Formula & Case & Functional & Remark & Harmonic vibrational wavenumber ν̃ [1/cm] & Harmonic wavenumber after deuteration (H → D) [1/cm] \\
\hline
SiO$_2$ (amorphous, surface OH: 4.1 nm⁻²) & band of the skeletal bend at N bonded to two C and Hf (mixed with the skeletal bend at Hf bonded to two N and two O; one mode per cell) at the reacting site before the step (O)2Hf(NEtMe)2* + H2O → (O)2Hf(NEtMe)(OH)* + HNEtMe (earlier: Hf(NEtMe)4 binds at O-H and loses NEtMe as HNEtMe, then the grafted group loses NEtMe as HNEtMe to another O-H), slab model with a cell area of 1.5 nm² & r2SCAN+rVV10 & such values missed their lab check in r2SCAN+rVV10; one small patch, and a learned potential made the glass & 427 & 382 \\